Calculations on trigonal Ba3SrTa2O9 (P-3m1) (+2% (11-20) biaxial strain) with r2SCAN+rVV10 yield a hole effective mass (harmonic mean over directions) of 1.721 m₀.